Computed values

* ZnInGaO4 [R3m], Cd_Ga center: DD-RSH-CAM (remark: a lower state may be missing; a further charge may be stable; this method missed its lab check) lowest thermodynamically stable charge state -1 e
* amorphous SiO2 with a methylated surface, used as a model of SiOCH, having 2.8 Si-CH3 and 1.4 OH per square nanometer, reaction O-H* + B2H6 → O-BH2* + BH3* + H2 (with further changes of bonds), 10 Pa gas pressure, 1.45 nm² cell: transition-state theory on ωB97M-V//r2SCAN+rVV10 (remark: r2SCAN+rVV10 missed its lab check on sticking probabilities; one patch of a glass that a learned potential made; other bonds change too; the slab may have a lower form) base-10 logarithm of the per-site net rate in s⁻¹ at 150 °C, assuming no competing reactions -7.8, base-10 logarithm of the per-site net rate in s⁻¹ at 250 °C, assuming no competing reactions -6.1, base-10 logarithm of the per-site net rate in s⁻¹ at 350 °C, assuming no competing reactions -4.9, base-10 logarithm of the per-site net rate in s⁻¹ at 450 °C, assuming no competing reactions -4.0